Simulation summary

At the TASK level, a near-interface Ga vacancy, Al2O3 on (0001) GaN (0.8 Å into the GaN from interface 1, the Ga face, (0001), of GaN against Al2O3) (remark: one site in one model; a metastable level in HSE06; the defect moves or rebonds away from this site; includes a wider rearrangement of the stack; a broken-symmetry spin state; the same calculation in HSE06 missed its lab check) shows a (+1/0) charge transition level above the VBM of GaN of 1.49 eV.

At the TASK level, a Ga dangling-bond site backed by three N and substituted with Ge, near the interface of SiO2 on the polar orientations of GaN (0.6 Å into the GaN from interface 1, the Ga face, (0001), of GaN against SiO2) (remark: one site in one model; the same calculation in HSE06 missed its lab check) shows a (+1/0) charge transition level above the VBM of GaN of 1.26 eV.